Simulation summary

At the dielectric-dependent range-separated hybrid r2SCAN level, an adatom of Zr on free-standing monolayer 1T-ZrS2 (remark: a further charge may be stable) shows a maximum stable charge state of 2 e and a lower end of the range of stable charges of -2 e.
According to DD-RSH-CAM, P on O's site in rhombohedral YOF (R-3m) (remark: a further charge may be stable; this method missed its lab check) has a most positive stable charge state of 5 e and a lowest stable net charge of -1 e.